First-principles data

Formula & Functional & Remark & Result \\
\hline
79.5SiO$_2$-7.2Al$_2$O$_3$-7.2P$_2$O$_5$-6Y$_2$O$_3$ glass (mol%) & r2SCAN+rVV10 & a learned potential made the glass & harmonic heat capacity at 500 K 0.889 J/(g K); harmonic heat capacity at 600 K 0.945 J/(g K) \\
Si$_{0.61}$Ba$_{0.26}$La$_{0.13}$O$_{1.368}$N$_{0.204}$ glass & r2SCAN+rVV10 & a learned potential made the glass & harmonic heat capacity at 500 K 0.560 J/(g K); harmonic heat capacity at 600 K 0.588 J/(g K) \\
SiO$_{0.364}$N$_{1.091}$ glass & r2SCAN+rVV10 & a learned potential made the glass & harmonic heat capacity at 500 K 0.957 J/(g K); harmonic heat capacity at 600 K 1.03 J/(g K) \\
70Ta$_2$O$_5$-30La$_2$O$_3$ glass (mol%) & r2SCAN+rVV10 & a learned potential made the glass & harmonic heat capacity at 500 K 0.349 J/(g K); harmonic heat capacity at 600 K 0.361 J/(g K) \\
46Ga$_2$O$_3$-54ZnO glass (mol%) & r2SCAN+rVV10 & a learned potential made the glass & harmonic heat capacity at 100 K 0.219 J/(g K); harmonic heat capacity at 150 K 0.317 J/(g K); harmonic heat capacity at 200 K 0.392 J/(g K); harmonic heat capacity at 250 K 0.450 J/(g K); harmonic heat capacity at 300 K 0.492 J/(g K); harmonic heat capacity at 400 K 0.547 J/(g K) \\
82.6HfO$_2$-8.7Al$_2$O$_3$-8.7TiO$_2$ glass (mol%) & r2SCAN+rVV10 & a learned potential made the glass & harmonic heat capacity at 100 K 0.124 J/(g K); harmonic heat capacity at 150 K 0.187 J/(g K); harmonic heat capacity at 200 K 0.239 J/(g K); harmonic heat capacity at 250 K 0.279 J/(g K); harmonic heat capacity at 300 K 0.308 J/(g K); harmonic heat capacity at 400 K 0.346 J/(g K) \\
70.9In$_2$O$_3$-17.1SiO$_2$-12WO$_3$ glass (mol%) & r2SCAN+rVV10 & a learned potential made the glass & harmonic heat capacity at 500 K 0.431 J/(g K); harmonic heat capacity at 600 K 0.445 J/(g K) \\
Fe$_{49}$Co$_{27}$B$_{24}$ glass & r2SCAN & a learned potential made the glass & harmonic heat capacity at 500 K 0.513 J/(g K); harmonic heat capacity at 600 K 0.522 J/(g K) \\
Co$_{74}$P$_{21}$Ga$_5$ glass & r2SCAN & a learned potential made the glass & harmonic heat capacity at 500 K 0.447 J/(g K); harmonic heat capacity at 600 K 0.453 J/(g K) \\
amorphous Ba40B34Si26 oxide & r2SCAN+rVV10 & a learned potential made the glass & harmonic heat capacity at 500 K 0.556 J/(g K); harmonic heat capacity at 600 K 0.585 J/(g K) \\
Si$_{0.9}$B$_{0.1}$O$_{0.653}$N$_{0.865}$ glass & r2SCAN+rVV10 & a learned potential made the glass & harmonic heat capacity at 100 K 0.190 J/(g K); harmonic heat capacity at 150 K 0.343 J/(g K); harmonic heat capacity at 200 K 0.482 J/(g K); harmonic heat capacity at 250 K 0.605 J/(g K); harmonic heat capacity at 300 K 0.710 J/(g K); harmonic heat capacity at 400 K 0.871 J/(g K) \\
Mo$_{41}$B$_{40}$W$_{19}$ glass & r2SCAN & a learned potential made the glass & harmonic heat capacity at 500 K 0.288 J/(g K); harmonic heat capacity at 600 K 0.296 J/(g K) \\
31Ga$_2$O$_3$-24In$_2$O$_3$-45HfO$_2$ glass (mol%) & r2SCAN+rVV10 & a learned potential made the glass & harmonic heat capacity at 100 K 0.156 J/(g K); harmonic heat capacity at 150 K 0.228 J/(g K); harmonic heat capacity at 200 K 0.283 J/(g K); harmonic heat capacity at 250 K 0.325 J/(g K); harmonic heat capacity at 300 K 0.356 J/(g K); harmonic heat capacity at 400 K 0.395 J/(g K) \\
Si$_{0.68}$Ca$_{0.32}$O$_{1.264}$N$_{0.277}$ glass & r2SCAN+rVV10 & a learned potential made the glass & harmonic heat capacity at 100 K 0.270 J/(g K); harmonic heat capacity at 150 K 0.420 J/(g K); harmonic heat capacity at 200 K 0.542 J/(g K); harmonic heat capacity at 250 K 0.641 J/(g K); harmonic heat capacity at 300 K 0.722 J/(g K); harmonic heat capacity at 400 K 0.842 J/(g K) \\
amorphous C59Si23N18 at 2.581 g/cm³ & r2SCAN+rVV10 & a learned potential made the glass & harmonic heat capacity at 500 K 1.09 J/(g K); harmonic heat capacity at 600 K 1.20 J/(g K) \\
Zr$_{80}$Ti$_{20}$ glass & r2SCAN & a learned potential made the glass & harmonic heat capacity at 500 K 0.298 J/(g K); harmonic heat capacity at 600 K 0.299 J/(g K) \\
Fe$_{72}$B$_{17}$Zr$_{11}$ glass & r2SCAN & a learned potential made the glass & harmonic heat capacity at 100 K 0.229 J/(g K); harmonic heat capacity at 150 K 0.317 J/(g K); harmonic heat capacity at 200 K 0.367 J/(g K); harmonic heat capacity at 250 K 0.398 J/(g K); harmonic heat capacity at 300 K 0.418 J/(g K); harmonic heat capacity at 400 K 0.440 J/(g K) \\
Co$_{67}$Fe$_{21}$Hf$_{12}$ glass & r2SCAN & a learned potential made the glass; some cells are partly ordered & harmonic heat capacity at 500 K 0.334 J/(g K); harmonic heat capacity at 600 K 0.336 J/(g K) \\
61.3Ga$_2$O$_3$-27.4Al$_2$O$_3$-11.3SnO$_2$ glass (mol%) & r2SCAN+rVV10 & a learned potential made the glass & harmonic heat capacity at 100 K 0.196 J/(g K); harmonic heat capacity at 150 K 0.309 J/(g K); harmonic heat capacity at 200 K 0.402 J/(g K); harmonic heat capacity at 250 K 0.475 J/(g K); harmonic heat capacity at 300 K 0.531 J/(g K); harmonic heat capacity at 400 K 0.604 J/(g K) \\
53.2In$_2$O$_3$-27Ga$_2$O$_3$-19.8GeO$_2$ glass (mol%) & r2SCAN+rVV10 & a learned potential made the glass & harmonic heat capacity at 500 K 0.471 J/(g K); harmonic heat capacity at 600 K 0.486 J/(g K) \\
amorphous Sb23Sn9Te68 & r2SCAN+rVV10 & a learned potential made the glass & harmonic heat capacity at 100 K 0.170 J/(g K); harmonic heat capacity at 150 K 0.185 J/(g K); harmonic heat capacity at 200 K 0.191 J/(g K); harmonic heat capacity at 250 K 0.193 J/(g K); harmonic heat capacity at 300 K 0.195 J/(g K); harmonic heat capacity at 400 K 0.197 J/(g K) \\
19.2Al$_2$O$_3$-38.5SiO$_2$-33.3MgO-9P$_2$O$_5$ glass (mol%) & r2SCAN+rVV10 & a learned potential made the glass & harmonic heat capacity at 500 K 1.00 J/(g K); harmonic heat capacity at 600 K 1.06 J/(g K) \\
amorphous Fe68B23Cr9 & r2SCAN & a learned potential made the glass & harmonic heat capacity at 100 K 0.235 J/(g K); harmonic heat capacity at 150 K 0.337 J/(g K); harmonic heat capacity at 200 K 0.400 J/(g K); harmonic heat capacity at 250 K 0.441 J/(g K); harmonic heat capacity at 300 K 0.468 J/(g K); harmonic heat capacity at 400 K 0.499 J/(g K) \\
Zr$_{54}$Nb$_{46}$ glass & r2SCAN & a learned potential made the glass; some cells are partly ordered & harmonic heat capacity at 100 K 0.197 J/(g K); harmonic heat capacity at 150 K 0.233 J/(g K); harmonic heat capacity at 200 K 0.249 J/(g K); harmonic heat capacity at 250 K 0.256 J/(g K); harmonic heat capacity at 300 K 0.261 J/(g K); harmonic heat capacity at 400 K 0.265 J/(g K) \\
Sb$_{37}$Te$_{55}$Se$_8$ glass & r2SCAN+rVV10 & a learned potential made the glass & harmonic heat capacity at 500 K 0.204 J/(g K); harmonic heat capacity at 600 K 0.204 J/(g K) \\
58.6HfO$_2$-14.9Al$_2$O$_3$-26.4TiO$_2$ glass (mol%) & r2SCAN+rVV10 & a learned potential made the glass & harmonic heat capacity at 500 K 0.448 J/(g K); harmonic heat capacity at 600 K 0.466 J/(g K) \\
Co$_{60}$B$_{28}$C$_6$W$_6$ glass & r2SCAN & a learned potential made the glass & harmonic heat capacity at 100 K 0.187 J/(g K); harmonic heat capacity at 150 K 0.275 J/(g K); harmonic heat capacity at 200 K 0.335 J/(g K); harmonic heat capacity at 250 K 0.376 J/(g K); harmonic heat capacity at 300 K 0.405 J/(g K); harmonic heat capacity at 400 K 0.439 J/(g K) \\
amorphous Pb10Te90 oxide & r2SCAN+rVV10 & a learned potential made the glass & harmonic heat capacity at 500 K 0.396 J/(g K); harmonic heat capacity at 600 K 0.407 J/(g K) \\
68.4SiO$_2$-13.2Na$_2$O-10.5P$_2$O$_5$-7.9B$_2$O$_3$ glass (mol%) & r2SCAN+rVV10 & a learned potential made the glass & harmonic heat capacity at 500 K 1.01 J/(g K); harmonic heat capacity at 600 K 1.07 J/(g K) \\
C$_{29}$N$_{25}$H$_{23}$Si$_{23}$ glass (density 2.001 g/cm³) & r2SCAN+rVV10 & a learned potential made the glass & harmonic heat capacity at 100 K 0.238 J/(g K); harmonic heat capacity at 150 K 0.415 J/(g K); harmonic heat capacity at 200 K 0.581 J/(g K); harmonic heat capacity at 250 K 0.731 J/(g K); harmonic heat capacity at 300 K 0.862 J/(g K); harmonic heat capacity at 400 K 1.07 J/(g K) \\
amorphous Sn79Zn21 oxide & r2SCAN+rVV10 & a learned potential made the glass & harmonic heat capacity at 500 K 0.457 J/(g K); harmonic heat capacity at 600 K 0.472 J/(g K) \\
Si$_{79}$C$_{21}$ glass (density 2.414 g/cm³) & r2SCAN+rVV10 & a learned potential made the glass & harmonic heat capacity at 100 K 0.254 J/(g K); harmonic heat capacity at 150 K 0.427 J/(g K); harmonic heat capacity at 200 K 0.564 J/(g K); harmonic heat capacity at 250 K 0.665 J/(g K); harmonic heat capacity at 300 K 0.740 J/(g K); harmonic heat capacity at 400 K 0.835 J/(g K) \\